First-principles data

Calculations on substitutionally Cl-doped Zn2SnO4 (P4122) (3.12% of O sites, 1.5×10²¹ cm⁻³) (periodic dopant array (neutral), site among 3 Zn and 1 Sn, lattice not relaxed for doping (undoped r2SCAN), site symmetry 1, without SOC) with TASK on r2SCAN geometries (remark: the same calculation in HSE06 missed its lab check) yield a Burstein–Moss shift ΔEBM (undoped host, rigid bands, same electron concentration) of 1.284 eV, an optical effective mass of the undoped host in the rigid-band approximation at the same electron concentration of 0.487 m_e and a rigid-band unscreened plasma energy of the pristine host at equal electron density of 2.09 eV.
Calculations on the gas-phase dissociative ionization e⁻ + Nb(tBu)Cl4 → Nb(tBu)Cl3⁺ + Cl + 2 e⁻ with ωB97M-V//ωB97X-D3(BJ) (remark: not checked against measurements) yield a minimum energy thermochemically required for the reaction at 0 K of 9.97 eV.
Calculations on the reaction Rh(acac)(cod)* → Rh(acac)* + cod* on Rh(111) precovered with 5.7 NH per nm² (1.57 nm² cell, acac: acetylacetonate, cod: 1,5-cyclooctadiene) with r2SCAN+rVV10//rev-vdW-DF2 (remark: the same calculation in rev-vdW-DF2 missed its lab check on clean surfaces' barriers; any barrier to entering the layer is left out; only an estimate, as no saddle converged; the slab's lower magnetic state isn't used) yield an apparent activation barrier, referenced to the gas-phase reactant of 0.40 eV.
Calculations on a C atom (bonded to 3 H and C) of intact adsorbed EtOH on bare, unpassivated (1-102) surface of the α polymorph of Al2O3 (areal coverage of 0.82 per square nanometer) with PBEsol ΔSCF on r2SCAN+rVV10 geometries (remark: not checked against measurements) yield a C 1s core-level shift relative to C bonded to 3 H and C in gas-phase EtOH of -0.26 eV.